Computed values

Calculations on Y2MnNiO6 (space group P-6m2) with MACE-MPA-0 (machine-learned potential) yield a Hill shear modulus of 56.16 GPa, a VRH Young's modulus of 148.7 GPa, an elastic tensor component C11 of 193.1 GPa, an elastic tensor component C12 of 103.1 GPa, an elastic tensor component C13 of 116.0 GPa and an elastic tensor component C33 of 210.9 GPa. With MACE-MPA-0 (machine-learned potential), we obtain for NbTi3O8 (space group C222) a Hill shear modulus of 40.07 GPa and a VRH Young's modulus of 109.5 GPa. With GFN1-xTB (tight binding), we obtain for wurtzite SiGe (space group P63mc) a Hill shear modulus of 38.09 GPa, a VRH Young's modulus of 97.86 GPa, an elastic tensor component C11 of 133.2 GPa, an elastic tensor component C12 of 52.27 GPa, an elastic tensor component C13 of 39.72 GPa and an elastic tensor component C33 of 151.8 GPa. With DFT-PBE, we obtain for CaC2-type barium peroxide a Hill shear modulus of 34.93 GPa, a VRH Young's modulus of 89.28 GPa, an elastic tensor component C11 of 126.9 GPa, an elastic tensor component C12 of 55.23 GPa and an elastic tensor component C13 of 33.60 GPa. Calculations on zinc silicon nitride (space group R3m) with PET-MAD-S 1.6+D3(BJ) (machine-learned potential) yield a Hill shear modulus of 99.82 GPa, a VRH Young's modulus of 255.2 GPa, an elastic tensor component C11 of 355.1 GPa, an elastic tensor component C12 of 116.0 GPa, an elastic tensor component C13 of 99.84 GPa and an elastic tensor component C33 of 387.2 GPa. Calculations on AgSbI4 (space group P3m1) with DFT (LDA) yield a Hill shear modulus of 7.41 GPa, a VRH Young's modulus of 20.76 GPa, an elastic tensor component C11 of 39.95 GPa, an elastic tensor component C12 of 29.49 GPa, an elastic tensor component C13 of 30.44 GPa and an elastic tensor component C33 of 58.18 GPa. Experimentally, ZnO (P63mc) has a Young's modulus of 123 GPa. Experimentally, ZnO (hexagonal, P63mc) has a Poisson's ratio of 0.358 (293 K, polycrystal average from single-crystal data). Experimentally, ZnO (hexagonal, point group 6mm, P63mc) has a longitudinal speed of sound of 6400 m/s, or 6.4 km/s (single crystal, extensional mode). Experimentally, ZnO (wurtzite, P63mc) has a transverse speed of sound of 2945 m/s and a Debye temperature of 416 K (calorimetric, low-temperature limit). Experimentally, ZnO (zincite, P63mc) has a shear modulus of 46.3 GPa (298 K, isotropic average, constant electric field). Calculations on rock-salt ZnO (space group Fm-3m) with DFT-PBEsol yield a Hill shear modulus of 69.63 GPa, a VRH Young's modulus of 185.9 GPa, a Poisson's ratio (Voigt–Reuss–Hill average) of 0.335, a polycrystalline longitudinal sound velocity of 6.366 km/s, a polycrystalline shear wave velocity of 3.171 km/s and an elastic Debye temperature θD of 495.8 K. With MACE-MPA-0 (machine-learned potential), we obtain for gallium tantalate (space group Pmc21) a Hill shear modulus of 43.83 GPa, a VRH Young's modulus of 110.9 GPa, a Poisson's ratio (Voigt–Reuss–Hill average) of 0.265, a polycrystalline longitudinal sound velocity of 4.460 km/s, a polycrystalline shear wave velocity of 2.522 km/s and an elastic Debye temperature θD of 358.5 K. Calculations on Ni2Ag3Cu11 (space group P3m1) with EAM (force field) yield a Hill shear modulus of 26.18 GPa, a VRH Young's modulus of 73.12 GPa, an elastic tensor component C11 of 144.3 GPa, an elastic tensor component C12 of 106.2 GPa, an elastic tensor component C13 of 86.24 GPa and an elastic tensor component C33 of 222.5 GPa. With DFT-PBEsol, we obtain for Sc2InN3 (space group I4/mmm) a Hill shear modulus of 131.9 GPa, a VRH Young's modulus of 324.2 GPa, an elastic tensor component C11 of 398.7 GPa, an elastic tensor component C12 of 85.62 GPa and an elastic tensor component C13 of 122.6 GPa. With rigid-ion Morse (force field), we obtain for MgZnGe2O6 (space group R3) a Hill shear modulus of 89.70 GPa, a VRH Young's modulus of 232.4 GPa, an elastic tensor component C11 of 383.4 GPa, an elastic tensor component C12 of 147.9 GPa, an elastic tensor component C13 of 88.82 GPa and an elastic tensor component C33 of 309.1 GPa. Calculations on Cu3Zn3P4 (space group P-43m) with PET-OMat-S (machine-learned potential) yield a Hill shear modulus of 26.33 GPa, a VRH Young's modulus of 71.86 GPa, an elastic tensor component C11 of 115.3 GPa, an elastic tensor component C12 of 75.18 GPa and an elastic tensor component C44 of 31.61 GPa. With PET-OMAD-S (machine-learned potential), we obtain for ordered Sc0.5In0.5N (space group P4/mmm) a Hill shear modulus of 116.4 GPa, a VRH Young's modulus of 287.7 GPa, an elastic tensor component C11 of 368.8 GPa, an elastic tensor component C12 of 71.32 GPa, an elastic tensor component C13 of 116.2 GPa and an elastic tensor component C33 of 292.1 GPa. Calculations on Ta2NbC3 (space group Pmc21) with MACE-MPA-0 (machine-learned potential) yield a Hill shear modulus of 83.50 GPa, a VRH Young's modulus of 227.4 GPa, a Poisson's ratio (Voigt–Reuss–Hill average) of 0.362, a polycrystalline longitudinal sound velocity of 5.910 km/s, a polycrystalline shear wave velocity of 2.749 km/s and an elastic Debye temperature θD of 399.3 K. With SevenNet-0 (machine-learned potential), we obtain for Ag2TaNbO6 (space group R3) a Hill shear modulus of 19.24 GPa, a VRH Young's modulus of 54.88 GPa, an elastic tensor component C11 of 176.3 GPa, an elastic tensor component C12 of 112.7 GPa, an elastic tensor component C13 of 91.06 GPa and an elastic tensor component C33 of 174.8 GPa. Calculations on Zr4Ni4GeSi3 (space group Pm) with MACE-MPA-0 (machine-learned potential) yield a Hill shear modulus of 81.29 GPa and a VRH Young's modulus of 207.3 GPa. Calculations on ordered AlAs0.5Sb0.5 (space group P-4m2) with DFT (r2SCAN) yield a Hill shear modulus of 37.87 GPa, a VRH Young's modulus of 94.96 GPa, an elastic tensor component C11 of 122.0 GPa, an elastic tensor component C12 of 24.20 GPa and an elastic tensor component C13 of 46.71 GPa. Calculations on ordered Ge0.3Si0.7 (space group Cm) with SevenNet-l3i5 (machine-learned potential) yield a Hill shear modulus of 43.06 GPa, a VRH Young's modulus of 110.3 GPa, a Poisson's ratio (Voigt–Reuss–Hill average) of 0.281, an empirically estimated Vickers hardness of 6.502 GPa, a polycrystalline longitudinal sound velocity of 6.619 km/s and a polycrystalline shear wave velocity of 3.654 km/s. Calculations on cubic silicon diarsenide with PET-OMAD-S (machine-learned potential) yield a Hill shear modulus of 52.90 GPa, a VRH Young's modulus of 131.6 GPa, an elastic tensor component C11 of 146.7 GPa, an elastic tensor component C12 of 55.28 GPa, an elastic tensor component C44 of 58.30 GPa and a Poisson's ratio (Voigt–Reuss–Hill average) of 0.244. Measurements on AlN (P63mc) find a shear modulus of 127 GPa (ceramic, hot pressed, 1% porosity), a Young's modulus of 310 GPa (hexagonal), a C11 of 410 GPa (wurtzite, 300 K), a C12 of 148.5 GPa (single crystal, ultrasonic pulse-echo) and a C13 of 99 GPa (wurtzite, 298 K). Calculations on wurtzite AlN (space group P63mc) with DFT-PBE yield a Hill shear modulus of 121.4 GPa, a VRH Young's modulus of 301.5 GPa, an elastic tensor component C11 of 375.3 GPa, an elastic tensor component C12 of 127.8 GPa and an elastic tensor component C13 of 97.59 GPa. Calculations on Al4P3Bi (space group Amm2) with DFT-PBE yield a Hill shear modulus of 36.98 GPa, a VRH Young's modulus of 93.42 GPa, a Poisson's ratio (Voigt–Reuss–Hill average) of 0.263, a polycrystalline longitudinal sound velocity of 5.631 km/s, a polycrystalline shear wave velocity of 3.193 km/s and an elastic Debye temperature θD of 369.3 K. Calculations on SiSSe (space group P3m1) with PBE+D3(BJ) yield a Hill shear modulus of 31.64 GPa, a VRH Young's modulus of 76.74 GPa, an elastic tensor component C11 of 182.8 GPa, an elastic tensor component C12 of 41.49 GPa and an elastic tensor component C13 of 8.83 GPa. Calculations on Pb2ScNbO6 (space group Amm2) with MACE-MPA-0 (machine-learned potential) yield a Hill shear modulus of 44.26 GPa and a VRH Young's modulus of 114.6 GPa. With PET-OMat-S (machine-learned potential), we obtain for MnCo3 (space group P4/mmm) a Hill shear modulus of 74.17 GPa, a VRH Young's modulus of 190.7 GPa, an elastic tensor component C11 of 194.6 GPa, an elastic tensor component C12 of 128.5 GPa, an elastic tensor component C13 of 125.0 GPa and an elastic tensor component C33 of 189.6 GPa.